First-principles data

| Formula | Space group | Functional | net magnetization [Bohr magnetons per atom] |
|---|---|---|---|
| Li2CdSnSe4 | Pmn21 | r²SCAN+rVV10 | 0.0 |